Simulation summary

Co1 O6 Os1 Sr2 (space group #2) by HSE06 → theoretical E_g 1.1 eV
Ir2 Ni1 Sr2 (space group #71) by r2SCAN → magnitude of the Ni quadrupole coupling constant 12.5 MHz, highest nuclear quadrupole resonance frequency of nickel 6.80 MHz
ZrPtSi (space group Pnma) by r2SCAN → plasma frequency 1.10 eV, square root of the mean-square Fermi velocity 3.23 ×10⁵ m/s, resistivity–mean free path product (ρλ) 139 ×10⁻¹⁶ Ω m², smallest principal plasma frequency 0.94 eV, maximum plasma frequency 1.30 eV, product of resistivity and electron mean free path along the most favourable axis 103 ×10⁻¹⁶ Ω m²
S4 Sc4 Y1 (space group #12) by r2SCAN → bulk resistivity times mean free path along the axis where the product is largest 24.9 ×10⁻¹⁶ Ω m²